Computed values

With HISS, we obtain for the N–H complex (N_O–H_i) in β-gallium(III) oxide (oxygen site having 3 gallium neighbours, mean distance 1.87 Å, excess of spin-up over spin-down worth 0 μB at charge +2 and 1 μB at charge +1, charge +1 relaxed to a metastable form) (remark: a lower electronic state was found; one charge is never the lowest (negative U); the pair isn't bound at some charges; from an extrapolated curve; such barriers missed their lab check, and real ones can be far lower) a Marcus capture barrier (electron capture at charge +2) of 0.00 eV.
With r2SCAN meta-GGA, we obtain for the F–Mn complex (F_N–Mn_Ga) in gallium(III) nitride (GaN) (net magnetization 4 μB (q = +2), 5 μB (q = +1)) (remark: such barriers missed their lab check, and real ones can be far lower) a Marcus capture barrier (electron capture at charge +2) of 0.52 eV, a classical capture barrier from the configuration-coordinate curves (hole capture at charge +1) of 0.00 eV and a Marcus capture barrier (hole capture at charge +1) of 0.00 eV.
Calculations on the In–Se complex (In_Si–Se_Si) in silicon (Si) (net magnetization 0 μB (q = +1), 1 μB (q = 0)) with r2SCAN meta-GGA (remark: such barriers missed their lab check, and real ones can be far lower) yield a Marcus capture barrier (electron capture at charge +1) of 0.09 eV, a classical capture barrier from the configuration-coordinate curves (hole capture at charge 0) of 1.79 eV and a Marcus capture barrier (hole capture at charge 0) of 1.94 eV.
With r2SCAN meta-GGA, we obtain for W on Hf's site next to interstitial H in HfZrO4 [Pc] (net spin 1 μB at charge +2 and 2 μB at charge +1, in a metastable form at charge +1) (remark: the pair isn't bound at some charges; such barriers missed their lab check, and real ones can be far lower) a Marcus capture barrier (electron capture at charge +2) of 0.30 eV.
Calculations on a N interstitial in aluminum nitride (AlN) (net magnetization 1 μB (q = 0), 0 μB (q = -1)) with DD-r2SCAN (remark: such barriers missed their lab check, and real ones can be far lower) yield a Marcus capture barrier (hole capture at charge -1) of 0.65 eV.
With HSE06 hybrid DFT, we obtain for Cl incorporated on the O sublattice in monoclinic zirconium dioxide [P2_1/c, #14] (O site in a shell of 3 Zr, mean radius 2.09 Å, charge states +2 and +1 with net moments of 1 μB and 0 μB respectively) (remark: one charge is never the lowest (negative U); from an extrapolated curve; such barriers missed their lab check, and real ones can be far lower) a Marcus capture barrier (electron capture at charge +2) of 2.44 eV.
With r2SCAN meta-GGA, we obtain for As incorporated on the Ga sublattice in gallium(III) phosphide (GaP) (net magnetization 1 μB (q = +1), 0 μB (q = 0)) (remark: such barriers missed their lab check, and real ones can be far lower) a Marcus capture barrier (electron capture at charge +1) of 1.05 eV, a classical capture barrier from the configuration-coordinate curves (hole capture at charge 0) of 0.97 eV and a Marcus capture barrier (hole capture at charge 0) of 0.74 eV.
Calculations on Pd incorporated on the Cd sublattice in cadmium telluride (CdTe) (net magnetization 2 μB (q = 0), 1 μB (q = -1)) with HSE06 hybrid DFT (remark: such barriers missed their lab check, and real ones can be far lower) yield a Marcus capture barrier (electron capture at charge 0) of 0.42 eV and a Marcus capture barrier (hole capture at charge -1) of 0.39 eV.
With DD-r2SCAN, we obtain for the B–Mg complex (B_C–Mg_Si) in 4H-silicon carbide [P6_3mc, #186] (on the quasi-cubic site of C and the quasi-cubic site of Si, net spin 1 μB at charge +2 and 2 μB at charge +1) (remark: it has rearranged away from the named sites; one charge is never the lowest (negative U); the same atoms are lower as another defect; such barriers missed their lab check, and real ones can be far lower) a Marcus capture barrier (electron capture at charge +2) of 1.10 eV and a Marcus capture barrier (hole capture at charge +1) of 0.70 eV.
With DD-r2SCAN, we obtain for Zn incorporated on the Sn sublattice in rutile stannic oxide (net magnetization 3 μB (q = +1), 2 μB (q = 0)) (remark: the same atoms are lower as another defect; the carrier changes its orbital on the way; such barriers missed their lab check, and real ones can be far lower) a Marcus capture barrier (electron capture at charge +1) of 0.52 eV and a Marcus capture barrier (hole capture at charge 0) of 0.00 eV.
With HISS, we obtain for Fe incorporated on the La sublattice in hexagonal lanthana (net magnetization 7 μB (q = +2), 6 μB (q = +1)) (remark: such barriers missed their lab check, and real ones can be far lower) a Marcus capture barrier (electron capture at charge +2) of 2.46 eV.
Calculations on the C–La complex (C_O–La_Hf) in monoclinic hafnia [P2_1/c, #14] (oxygen site having 4 hafnium neighbours, mean distance 2.20 Å, excess of spin-up over spin-down worth 0 μB at charge -1 and 1 μB at charge -2, charge -2 relaxed to a metastable form) with r2SCAN meta-GGA (remark: a lower electronic state was found; other motions may carry the capture; the host also self-traps holes; from an extrapolated curve; such barriers missed their lab check, and real ones can be far lower) yield a Marcus capture barrier (hole capture at charge -2) of 0.08 eV.
With HISS, we obtain for Co incorporated on the Ti sublattice in anatase titania (net magnetization 2 μB (q = +1), 1 μB (q = 0)) (remark: the same atoms are lower as another defect; a lower electronic state was found; such barriers missed their lab check, and real ones can be far lower) a Marcus capture barrier (electron capture at charge +1) of 0.46 eV.
Calculations on the Mg–vacancy complex (Mg_Si–V_O) in α-quartz silicon dioxide (total magnetization (μB): 0 for q = 0, 1 for q = -1, metastable minimum for q = 0) with HISS (remark: it has rearranged away from the named sites; one vibration describes it poorly; such barriers missed their lab check, and real ones can be far lower) yield a Marcus capture barrier (electron capture at charge 0) of 0.13 eV, a classical capture barrier from the configuration-coordinate curves (hole capture at charge -1) of 1.29 eV and a Marcus capture barrier (hole capture at charge -1) of 0.38 eV.
Calculations on Au incorporated on the In sublattice in cubic indium(III) oxide (indium site having 6 oxygen neighbours, mean distance 2.18 Å, excess of spin-up over spin-down worth 1 μB at charge +1 and 0 μB at charge 0, charge 0 relaxed to a metastable form) with DD-r2SCAN (remark: one charge is never the lowest (negative U); the host also self-traps holes; such barriers missed their lab check, and real ones can be far lower) yield a Marcus capture barrier (hole capture at charge 0) of 0.13 eV.
With HISS, we obtain for a C interstitial in cubic carbon (C) [Fd-3m, #227] (net magnetization 1 μB (q = +1), 0 μB (q = 0)) (remark: the spin is unsure; may be a broken-symmetry spin state; other motions may carry the capture; such barriers missed their lab check, and real ones can be far lower) a Marcus capture barrier (hole capture at charge 0) of 1.88 eV.
With HISS, we obtain for the Ga–vacancy complex (Ga_Si–V_Ge) in zincblende Si0.5Ge0.5 [F-43m, #216] (atomically ordered alloy, net magnetization 1 μB/cell (q = 0), 2 μB/cell (q = -1)) (remark: the same atoms are lower as another defect; the spin is unsure; the carrier changes its orbital on the way; such barriers missed their lab check, and real ones can be far lower) a Marcus capture barrier (electron capture at charge 0) of 0.52 eV and a Marcus capture barrier (hole capture at charge -1) of 0.20 eV.
With r2SCAN meta-GGA, we obtain for Au incorporated on the Zn sublattice in zincblende zinc sulphide (net magnetization 2 μB (q = +1), 1 μB (q = 0)) (remark: from an extrapolated curve; such barriers missed their lab check, and real ones can be far lower) a Marcus capture barrier (hole capture at charge 0) of 0.01 eV.
Calculations on C incorporated on the Si sublattice in beta-silicon nitride [P6_3/m, #176] (net magnetization 0 μB (q = 0), 1 μB (q = -1)) with HISS (remark: one charge is never the lowest (negative U); the carrier changes its orbital on the way; such barriers missed their lab check, and real ones can be far lower) yield a Marcus capture barrier (electron capture at charge 0) of 0.00 eV and a Marcus capture barrier (hole capture at charge -1) of 1.01 eV.